DFT results

DFT-PBEsol gives the (100) surface of Ta2WMo2 in C2/m (13.0 Å film) a near-Fermi-level density of states (DOS, window half-width ≈ 0.2 eV) of 0.701 states/eV per atom.
DFT-PBEsol predicts that the (1 1 0) Li2ScAg2 surface in C2/m (3.5-Å-thick slab) has a WF of 2.82 eV.
EAM (force field) predicts that NiPd in P-3m1 has an arithmetic mean of the Voigt and Reuss shear moduli of 52.07 GPa, a polycrystalline Young's modulus (Hill) of 140.7 GPa, a C11 of 241.7 GPa, a C12 of 122.1 GPa, a C13 of 107.4 GPa and a C33 of 258.0 GPa.
DFT-r2SCAN predicts that the (0 1 0) ordered Hf0.5Ti0.5Si surface in P21/m (7.4-Å-thick slab) (remark: doubtful: it includes the strain energy of another functional's geometry) has a surface energy of 1.94 J/m².
PW91 predicts that a (001)-oriented film of copper (approximately 11 Å thick) has a WF of 4.55 eV.
r2SCAN+D4 gives Cl substituting for O in Gd2O3 in Ia-3 (1 in 24) a theoretical largest energy gap near the Fermi level of 3.201 eV and a theoretical energy separation between the highest filled and lowest empty states of 0.430 eV. When undoped Gd2O3 (cubic, Ia-3) is measured, the band gap is 5.4 eV.
DFT-PBEsol gives a (1 1 0)-oriented surface of nantokite (copper(I) chloride) (11.2-Å-thick slab) a ⟨dNN⟩ of 2.237 Å, a vertical distance between the film's topmost and bottommost nuclei of 9.910 Å and a shortest interatomic contact of 2.211 Å.
DFT-PBEsol predicts that a two-dimensional crystal of ScNbSe6 has an a of 3.495 Å, a unit cell dimension b of 5.224 Å, a ⟨dNN⟩ of 2.547 Å, an out-of-plane distance between the outermost atoms of 6.493 Å and a mean nearest-neighbour (NN) distance of scandium for a coordination number of 8 of 2.750 Å.
DFT-PBE gives the (10-10) hexagonal cadmium telluride surface (16.2-Å-thick slab) an IP of 5.29 eV. In experiments on CdTe (F-43m), the ionisation energy is 5.78 eV.
PBE+D3(BJ) gives Mg2Cd3ZnTe6 in C222 (remark: doubtful: it includes the strain energy of another functional's geometry) a heat of formation of -0.49 eV/atom.
DFT-r2SCAN gives a (001) film of CuAuSn (about 13 Å thick ({001} on the underlying tetragonal axes), with In for the outermost Sn) a WF of 4.30 eV.
PET-OMat-S (machine-learned potential) gives NaAg3Sb4Se7S in R3m a heat of formation of -0.28 eV/atom.